First-principles data

gaseous (SiMe2OMe)2O⁻, doublet, in loosely held pieces, anion of: 1,3-dimethoxytetramethyldisiloxane by ωB97X-D3(BJ) (remark: the ion is at best metastable) -> lowest O Hirshfeld atomic charge -0.55 e, highest q_Hirshfeld among the O atoms -0.30 e, lowest Si Hirshfeld atomic charge 0.39 e, highest q_Hirshfeld among the Si atoms 0.48 e, Hirshfeld ρ_s per O atom 0.00, Hirshfeld ρ_s per Si atom 0.00